Simulation summary

compound & symmetry & system & functional & remark & result \\
\hline
tetragonal (P42/nmc) HfO2 with uncompensated vacancies on 1.56% of the O sites & - & clamped to the polar phase's (111) plane at 0% biaxial strain, in its own lowest orientation, Hf32O63 cell & r2SCAN+rVV10 & this method missed its lab check; functionals disagree widely & mean static permittivity (at fixed strain) 78.9; static permittivity normal to the film (at fixed strain, with its fourfold axis at about 55° to the film's normal) 91.5; lowest principal static permittivity (at fixed strain) 16.9; middle principal static permittivity (at fixed strain) 88.6; highest principal static permittivity (at fixed strain) 131.0 \\
single Bi adatom on freestanding graphene with a six-atom vacancy where one complete ring is removed & - & - & RPBE on r2SCAN+rVV10 geometries & the same calculation in r2SCAN+rVV10 missed its lab check & binding energy (at its deepest site, against the free atom, positive if bound) 5.29 eV; energy relative to an adatom on the pristine sheet (at its deepest site) -5.41 eV \\
otherwise clean Si0.5Ge0.5(001)-2×1, strained to the lattice of Si (−2.0%) & - & reaction SiCl2* → SiCl* + Cl* (decomposition of an adsorbed fragment; the group's Cl moves to a surface Si atom that is two bonds from its site) bridging the two atoms of one dimer (Si and Si), 2.36 nm² cell & r2SCAN+rVV10 & not checked against measurements; one random arrangement of the alloy & reaction energy -0.02 eV; reaction energy (to the product, at the best site found) -0.08 eV \\
first intermediate in the aqueous cleavage of the Hf-O bond of Hf(OH)3-OZr(OH)3 (a cluster model of doped or mixed HfO2) by F⁻ & - & 3 further explicit waters, etchant at 1 mol/L, a path on which the metal first binds the new group; at this point: with the bond whole and a new group other than water on the metal & B3LYP-D4/C-PCM & - & Hf-O distance (bond to the leaving group) 2.045 Å; Hf-F distance (new bond) 2.045 Å; angle between the new bond and the bond to the leaving group 172 degrees \\
reaction GaBr$_{3}$(C$_{2}$H$_{4}$)⁺(g) → GaBr$_{3}$(g) + C$_{2}$H$_{4}$⁺(g) & - & - & ωB97M-V//ωB97X-D3(BJ) & not checked against measurements & dissociation energy at 0 K 1.03 eV \\
the gas-phase dissociative electron attachment e⁻ + ZnMe(Me-amd) → ZnMe⁻ + Me-amd & - & Me-amd: N,N'-dimethylacetamidinato & B2GP-PLYP-D3(BJ)//ωB97X-D3(BJ) & not checked against measurements & thermochemical threshold energy at 0 K 3.01 eV \\
electron-induced heterolytic cleavage NF$_{2}$Br → NF$_{2}$⁺ + Br⁻ in the gas phase & - & - & r2SCAN-D4//ωB97X-D3(BJ) & not checked against measurements & thermochemical threshold energy at 0 K 9.40 eV \\
the gas-phase abstraction BCl3 + SiCl3 → BCl2 + SiCl4 & - & - & ωB97X-D3(BJ) & - & activation entropy at 298 K and 1 bar (from separated reactants, doublet path) -167.6 J/(mol K); zero-point contribution to the activation enthalpy (from separated reactants, doublet path) 0.9 kJ/mol \\
a free-standing (011) film of 6 cation layers cut from polar orthorhombic (Pca21) ZrO2 & - & polar axis c, with 1 × (OH⁻ added on the positive face and H⁺ added on the negative face) per 38 Å² cell & HSE06 on r2SCAN+rVV10 geometries & not checked against measurements; sensitive to the arrangement of H; the k-mesh can miss a band edge & ionisation energy (polarization's positive face) 7.67 eV; ionisation energy (polarization's negative face) 6.49 eV; electron affinity (polarization's positive face) 2.76 eV; electron affinity (polarization's negative face) 1.59 eV; computed band gap (counting any surface states) 4.9 eV \\
AlN (wurtzite), Er content 4.17% of cation sites & - & stress-free, one quasi-random Al46Er2N48 cell & HSE06 on r2SCAN+rVV10 geometries & this method missed its lab check; 4f levels left out & computed band gap (counting any defect levels) 5.4 eV \\
silicon-I & - & Se on a lattice site (Se$_\text{Si}$), in its lowest form at each charge & r2SCAN & - & relaxation volume (charge 0) 4.2 Å³; slope of the formation energy with tensile biaxial strain in the (001) plane (charge 0) -32 meV/%; slope of the formation energy with tensile strain under uniaxial stress along [110] (charge 0) -15 meV/% \\
Si dangling bond back-bonded to three Si atoms near the interface of a Si(001)/SiO$_{2}$/Al-doped HfO$_{2}$ stack & - & 0.7 Å into the Si from interface 4, the lower (001) face of Si against SiO2, Fermi level at the VBM of Si, against H2 molecules & HISS & one site in one model; not checked against measurements & formation energy from the H-passivated site (charge +1) 0.97 eV; formation energy from the H-passivated site (charge 0) 1.16 eV; formation energy from the H-passivated site (charge -1) 2.47 eV \\
oxygen vacancy in amorphous indium–gallium–zinc oxide (In:Ga:Zn atomic ratio 2:1:3) & - & 162-atom sample no. 6 & HSE06 & a learned potential made the glass; not checked against measurements; the RPA puts such levels lower in energy & transition level below conduction band (+2/0, between each charge's most stable site) -0.44 eV \\
gaseous SiCl2(SMe) & - & name: dichloro(methanethiolato)silicon & binary-encounter-Bethe (BEB) theory on Hartree-Fock orbitals with an ωB97M-V threshold & not checked against measurements & electron-impact ionization rate coefficient (Maxwellian electrons, kT = 2 eV) 4.8e-16 m³/s; electron-impact ionization rate coefficient (Maxwellian electrons, kT = 3 eV) 3.5e-15 m³/s; electron-impact ionization rate coefficient (Maxwellian electrons, kT = 5 eV) 2.2e-14 m³/s; electron-impact ionization rate coefficient (Maxwellian electrons, kT = 10 eV) 1.1e-13 m³/s \\
m-hafnium oxide & - & Sn–vacancy complex (Sn$_\text{Hf}$–v$_\text{O}$), on the O site with 3 Hf neighbours at a mean 2.08 Å, net spin 0 μB at charge +2 and 1 μB at charge +1, in a metastable form at charge +1 & HSE06 & one charge is never the lowest (negative U); such energies were too low in their lab check & vertical emission energy if radiative (electron capture at charge +2) 0.79 eV; vertical photoionization energy (electron release from charge +1) 3.92 eV \\
amorphous indium gallium zinc oxide with an atomic ratio of In:Ga:Zn = 3:1:2 & - & In atom (neighbours O at 2.13, 2.16, 2.22, 2.26 and 2.36 Å; nearest metal Zn at 3.09 Å; 2.0 Å from the defect) with the most spin in its sphere at an O vacancy (charge +1; the missing O was bonded to 1 In and 2 Zn; nearest metals In at 2.0 Å, Zn at 2.1 Å, Zn at 2.2 Å, In at 3.3 Å and Ga at 3.5 Å) & LAK on r2SCAN geometries & a learned potential made the glass; this form is never the stable one in HSE06 & net s spin on the atom (in its PAW sphere) 0.096 electrons; net p spin on the atom (in its PAW sphere) 0.068 electrons; net d spin on the atom (in its PAW sphere) 0.004 electrons \\
abstraction reaction RhCl₃ + CH₃ → RhCl₂ + CH₃Cl in the gas phase & - & - & PBE0-D3(BJ)//ωB97X-D3(BJ) & the same calculation in ωB97M-V missed its lab check on activation energies; a ground state's spin is unsure & transition-state enthalpy at 298 K (relative to the separated reactants, doublet path, step 1 of 2) -83.8 kJ/mol \\
polar Pca2₁ ZrO$_{2}$ containing Zn on 3.12% of cation sites together with compensating O-site vacancies on 1.56% of O sites & - & (001) film at 0% biaxial strain, one quasi-random Zr31ZnO63 cell, single domain, axis 1 the long one and 3 along the polarization as counted from fluorite & LDA & not checked against measurements & piezoelectric constant e33 -1.67 C/m²; piezoelectric constant e31 -1.14 C/m²; piezoelectric constant e32 -1.77 C/m²; piezoelectric constant e15 -0.14 C/m²; piezoelectric constant e24 0.74 C/m² \\
gas-phase reaction CH3Cl → CH3 + Cl & - & - & CCSD(T)//PBE0-D3(BJ) & - & reaction enthalpy at 298 K 342.1 kJ/mol \\
the aqueous cleavage of the Si-O bond of Si(CH3)3-OSiH3 (a cluster model of a low-k organosilicate) by OH⁻ with N(CH3)4⁺ & - & 3 further explicit waters, etchant at 1 mol/L, its parts already together, associative path & ωB97M-V/C-PCM//B3LYP-D4 & this method missed its lab check; the change with temperature is unreliable & log10 of the Eyring rate per bond in s⁻¹ (80 °C, 1 mol/L of preassociated etchant) 2.2 \\
pair of neutral Ge and Nb atoms in vacuum & - & lowest electronic state found, relative to the separate atoms & scalar-relativistic CCSD(T) & not checked against measurements & interaction energy (0.4 Å apart) 3892.6 eV; interaction energy (0.45 Å apart) 2789.1 eV; interaction energy (0.5 Å apart) 2065.8 eV; interaction energy (0.6 Å apart) 1098.5 eV; interaction energy (0.7 Å apart) 614.5 eV; interaction energy (0.8 Å apart) 368.8 eV \\
amorphous indium gallium zinc oxide with an atomic ratio of In:Ga:Zn = 1:3:6 & - & Zn atom (neighbours O at 1.93, 2.04 and 2.08 Å; H at 1.82 Å; nearest metal Zn at 2.84 Å; 1.69 Å from the defect) at an O vacancy holding one H (charge 0; as H on metal; the missing O was bonded to 1 In, 1 Ga and 2 Zn; nearest metals Zn at 1.7 Å, Zn at 1.9 Å, Ga at 2.2 Å, In at 2.3 Å and Zn at 2.8 Å) & LAK on r2SCAN geometries & not checked against measurements; a learned potential made the glass; it may ionize in a larger cell; the isotropic part lacks core polarization; this form is never the stable one in HSE06 & isotropic ⁶⁷Zn hyperfine coupling 141 MHz; principal ⁶⁷Zn hyperfine value (smallest in size) 132 MHz; principal ⁶⁷Zn hyperfine value (middle in size) 137 MHz; principal ⁶⁷Zn hyperfine value (largest in size) 153 MHz \\
(111) facet of MgO, hydroxylated to 13.1 bridging OH per nm² & - & C atom (in C2F3O2; bonded to 2 O and C) of the adsorbed product of the step OH* + CF3COOH → O2CCF3* + H2O, coverage 1.09 per nm² & PBEsol ΔSCF on r2SCAN+rVV10 geometries & not checked against measurements; the product may have lower forms; less sure, as electrons probably drifted into a level that the hole pulls down & core-level C 1s binding-energy shift (relative to C bonded to 2 O and C in gaseous CF3COOH) -4.51 eV \\
the reaction HCOOH* + F* → HCOO* + HF* on W(110) & - & - & r2SCAN+rVV10//rev-vdW-DF2 & not checked against measurements & reaction energy (each species adsorbed separately) 0.57 eV \\
gas-phase dissociative ionization e⁻ + SeCl(NMe2) → Se(NMe2) + Cl⁺ + 2 e⁻ & - & - & r2SCAN-D4//ωB97X-D3(BJ) & not checked against measurements & thermochemical threshold energy at 0 K 15.60 eV \\
AlN(10$\bar{1}$0) surface with every top-layer Al capped by one NH$_{2}$ and every top-layer N capped by one H & - & reaction N-H* + N-AlMeCl* → (N)2AlCl* + CH4 (later ligand exchange; following N-H* + AlMe2Cl → N-AlMeCl* + CH4; the grafted Al is bonded to one N and one NH2 of the surface), 0.93 nm² cell & HSE06-D3(BJ)//r2SCAN+rVV10 & not checked against measurements & reaction energy (to the separated products, at the best site found) 0.60 eV \\
OH-terminated α-Al$_{2}$O$_{3}$(0001) with 15.3 bridging OH nm⁻² & - & band of the Mo-F stretch of F bonded to Mo (mixed with the bend of OH bonded to two Al; the higher in wavenumber of 2 such; one mode per cell) at the reacting site after the step O-H* + MoF6 → O-MoF5* + HF, 1.4 nm² cell & r2SCAN+rVV10 & not checked against measurements; the product may have lower forms & infrared intensity (per cell, field normal to the surface) 49 km/mol \\
polar o-ZrO$_{2}$ with 3.12% of the cations replaced by Ge & - & stress-free, one quasi-random Zr31GeO64 cell, single domain, axis 1 the long one and 3 along the polarization as counted from fluorite & HSE06 & not checked against measurements & piezoelectric constant d33 -1.7 pm/V; piezoelectric constant d31 -6.0 pm/V; piezoelectric constant d32 -2.4 pm/V; piezoelectric constant d15 -5.9 pm/V; piezoelectric constant d24 9.5 pm/V; piezoelectric constant d33,f of a clamped film (along c) -3.83 pm/V \\
the aqueous cleavage of the Si-O bond of Si(OH)2F-OSiH3 (a cluster model of SiO2) by HF & - & no further explicit waters, etchant at 1 mol/L, associative path & ωB97M-V/C-PCM//B3LYP-D4 & this method missed its lab check & Gibbs energy of the reactant complex relative to the separated reactants (25 °C) 10.7 kJ/mol; Gibbs energy of the first transition state relative to the separated reactants (Si-F forms and H transfer, 25 °C) 96.9 kJ/mol; Gibbs energy of the first intermediate relative to the separated reactants (adduct, 25 °C) 7.6 kJ/mol; Gibbs energy of the second transition state relative to the separated reactants (H transfer, 25 °C) 97.3 kJ/mol; Gibbs energy of the second intermediate relative to the separated reactants (adduct, 25 °C) 24.6 kJ/mol; Gibbs energy of the product complex relative to the separated reactants (25 °C) 1.2 kJ/mol \\
alpha-quartz SiO2 & P3221 & C on O's site next to interstitial H, charge 0, spin 1/2, about C1 symmetry, nucleus: O with 2 Si at 1.61 to 1.62 Å, 2.79 Å from the atom with the most spin & r2SCAN on HSE06 geometries & - & quadrupole coupling eQVzz/h of ¹⁷O -4.83 MHz; net spin on the atom (in its Voronoi cell) 0.022 electrons \\
gas-phase dissociative electron attachment e⁻ + SiH(NEt2) → Si(NEt2) + H⁻ & - & - & PBE0-D3(BJ)//ωB97X-D3(BJ) & not checked against measurements & thermochemical threshold energy at 0 K 2.47 eV \\
bare Mo(110) & - & surface Mo atom (bonded to 10 Mo, and to O of the adsorbate; 0.1 Å above the adsorbate-free surface's top heavy atom; one of 4 alike) beside reacted Si(nPr)(OMe)3 (split into C5H13O2Si (on Mo) and CH3O (on Mo)), coverage 0.65 per nm² & r2SCAN on r2SCAN+rVV10 geometries & other products may be lower & Bader charge of Mo (ground state) 0.11 e; Bader charge of Mo (with the core hole, counting its charge) -0.31 e; range of the initial-state Mo 3d5/2 shifts over the like atoms (highest less lowest) 0.17 eV \\